First-principles data

Calculations on ordered K2.5Li0.5Sb in R-3m with PBEsol yield an E_f of -0.42 eV atom⁻¹.
Calculations on Mg3RhPt2 in P-3m1 with HSE06 (remark: doubtful: it includes the strain energy of another functional's geometry) yield an E_f of -0.90 eV atom⁻¹.
With PBEsol, we obtain for cesium manganese bromide in P6_3/mmc (remark: not the ground state) an E_f of -1.33 eV atom⁻¹.
With HSE06, we obtain for Zr2ZnO in Cmcm an E_f of -1.40 eV atom⁻¹.
With MACE-MPA-0 (machine-learned potential), we obtain for Sc5Rh6Ga in Immm an E_f of -1.00 eV atom⁻¹.
Calculations on V4NiPd2 in Cmmm with r²SCAN yield an E_f of -0.06 eV atom⁻¹.
Calculations on Cs2LiSb in Cmcm with r²SCAN yield an E_f of -0.62 eV atom⁻¹.
Calculations on Fe3Co2Ni3 in P3m1 with LDA (remark: doubtful: it includes the strain energy of another functional's geometry) yield an E_f of 0.04 eV atom⁻¹.
Calculations on Ca3Hg2As2P2 in Cm with r²SCAN yield an E_f of -0.82 eV atom⁻¹.
With r²SCAN+D3(BJ), we obtain for BaCaZn in P4/mmm an E_f of -0.11 eV atom⁻¹.
With SevenNet-l3i5 (machine-learned potential), we obtain for Rb2ScAgF6 in R-3 an E_f of -3.00 eV atom⁻¹.
With PBEsol, we obtain for Ta3V8Au in P3m1 an E_f of -0.05 eV atom⁻¹.
With r²SCAN+rVV10, we obtain for Rh3Ni4 in I4/mmm (remark: doubtful: it includes the strain energy of another functional's geometry) an E_f of 0.04 eV atom⁻¹.
With SevenNet-l3i5 (machine-learned potential), we obtain for RuAg6IrPd in Imm2 an E_f of 0.32 eV atom⁻¹.
With HSE06, we obtain for Ta3Nb4N7 in I4/mmm an E_f of -1.03 eV atom⁻¹.
Calculations on Zr2AuAg in I4/mmm with r²SCAN+SOC (remark: doubtful: it includes the strain energy of another functional's geometry) yield an E_f of -0.29 eV atom⁻¹.